We ran MACE-MPA-0 (machine-learned potential) on Ga on the Zn site (site 1 of 2) in 4H-ZnS (1 in 16) and found that its substitution energy E_sub is 0.45 eV.
When vanadium on the Ta site in anti-CdI2-type Ta2C (1 in 18) is calculated with PET-MAD-S 1.6 (machine-learned potential), the substitution energy E_sub is 0.42 eV.
We ran PBE on Ge on the P site in ordered AlP0.5As0.5 (P-4m2, #115) (1 in 8) (remark: doubtful) and found that its substitution energy E_sub is 2.18 eV.
When Cl substituting for S (site 3 of 5) in Zn6S5Se (P3m1) (1 in 20) is calculated with PBE, the substitution energy E_sub is 1.51 eV.
We ran PET-OMat-S (machine-learned potential) on Ga substituting for Si (site 3 of 3) in GeSi3 (Pmma) (1 in 24) and found that its substitution energy E_sub is 0.39 eV.
When Se on the As site (site 2 of 2) in ordered NbAs0.75P0.25 (C2, #5) (1 in 12) is calculated with r²SCAN, the substitution energy E_sub is -0.03 eV.
We ran PBEsol+D3(BJ) on Zn on the Ga site in ordered In0.75Ga0.25Se0.5S0.5 (P3m1, #156) (under -3% of biaxial strain in the (0001) plane, 1 in 4) (remark: doubtful: it includes the strain energy of another functional's geometry) and found that its substitution energy E_sub is 0.95 eV.
When Al on the Zn site (site 3 of 3) in ordered Mg0.5Zn0.5O (P3m1, #156) (1 in 9) is calculated with PBEsol (remark: doubtful), the substitution energy E_sub is -2.75 eV.
We ran PBEsol on Sr substituting for K in KHg2 (Imma) (1 in 8) and found that its substitution energy E_sub is -0.69 eV.
When I on the S site (next to 1 Mo and 2 W) in TaWMo2S8 (Pmm2, #25) (1 in 16) is calculated with r2SCAN+rVV10, the substitution energy E_sub is 1.56 eV.
When Y on the La site in LaCu2 (P6/mmm, #191) (1 in 12) is calculated with PBE (remark: doubtful: it includes the strain energy of another functional's geometry), the substitution energy E_sub is -0.15 eV.
When Ge on the Ga site (site 5 of 6) in Ga3As2Bi (P1, #1) (1 in 12) is calculated with PBE (remark: doubtful), the substitution energy E_sub is 0.67 eV.
When Ge on the Si site (site 5 of 5) in Mo2Pt4NiSi5 (Pm, #6) (1 in 10) is calculated with PBEsol, the substitution energy E_sub is 0.51 eV.
We ran PET-MAD-S 1.6 (machine-learned potential) on Mg substituting for Al in Ga2AlAs3 (I-4m2) (1 in 5) and found that its substitution energy E_sub is 0.46 eV.
When S on the N site in ZrNbN2 (P-6m2, #187) (1 in 18) is calculated with PBE, the substitution energy E_sub is 2.51 eV.
When Lu on the Gd site in CaCu5-type GdCo5 (1 in 6) is calculated with PET-OMat-S (machine-learned potential) (remark: not the ground state), the substitution energy E_sub is -0.35 eV.